L12 Pd3Au in Pm-3m was studied in DFT-PBEsol, where its frequency of the lowest Γ-point optical mode (negative values denote imaginary frequencies) equals 123.9 cm⁻¹.